| crystal | space group | case | method | remark | result |
|---|---|---|---|---|---|
| LaRuCo2 | R3m | (11-20) surface, 4.1 Å film | r2SCAN+rVV10 | - | WF 3.81 eV |
| Rh2UGe2 | P4/nmm, No. 129 | (100) surface plane, 4.1 Å thick layer | r2SCAN | not the ground state | magnetization M 0.43 μB per atom |
| defect antifluorite CoLi6O4 | - | S at the O position, substituted fraction x = 1/16 | AM05+U | - | net spin magnetisation per cell 12 μB; highest spin magnetic moment among all atomic sites 2.615 μB |
| Cd2Zn2Pt4La3 | Imm2, No. 44 | - | r2SCAN | - | average distance from Cd to its 10 nearest neighbors 3.050 angstrom |